{"formula": "GaZn8Mg3", "sg": "Cm, no. 8", "case": "neutral Zn-site vacancy (VZn) (site 2 of 4), pure-element reservoirs, 36-atom supercell", "xc": "r2SCAN", "formation energy [eV]": 0.4}
{"formula": "Hg4CdMg2Te7", "sg": "Cm, no. 8", "case": "neutral Hg-site vacancy (VHg) (site 1 of 4), pure-element reservoirs, 42-atom supercell", "xc": "WC", "remark": "doubtful: it includes the strain energy of another functional's geometry", "formation energy [eV]": 2.3}
{"formula": "ordered Hf0.75Zr0.25C", "sg": "Pm-3m, no. 221", "case": "neutral C-site vacancy (VC) (next to 6 Hf), pure-element reservoirs, 64-atom supercell", "xc": "PET-MAD-S 1.6 (machine-learned potential)", "formation energy [eV]": 1.3}
{"formula": "AlNb4C2As", "sg": "P-6m2, no. 187", "case": "neutral Al interstitial (Al_i), pure-element reservoirs, 32-atom supercell", "xc": "PBEsol", "formation energy [eV]": 1.1}
{"formula": "ordered W0.25Mo0.75Ru3", "sg": "P-6m2, no. 187", "case": "neutral W antisite on the Ru site (WRu) (next to 2 Mo, 8 Ru and 2 W), pure-element reservoirs, 48-atom supercell", "xc": "r2SCAN-L", "remark": "doubtful: it includes the strain energy of another functional's geometry", "formation energy [eV]": 0.7}
{"formula": "Sr2MgAu3Al4", "sg": "P-4m2", "case": "neutral Sr interstitial, 30-atom cell, from the pure elements", "xc": "HSE06", "remark": "doubtful: it includes the strain energy of another functional's geometry", "formation energy [eV]": 2.8}
{"formula": "NaKTeBr6", "sg": "P312, no. 149", "case": "neutral Li interstitial (Li_i), pure-element reservoirs, 27-atom supercell", "xc": "PET-OMat-S (machine-learned potential)", "formation energy [eV]": -1.8}
{"formula": "GaSr3O", "sg": "Pm-3m, no. 221", "case": "neutral N interstitial (N_i), pure-element reservoirs, 40-atom supercell", "xc": "PBEsol+D3(BJ)", "remark": "doubtful: it includes the strain energy of another functional's geometry", "formation energy [eV]": -0.8}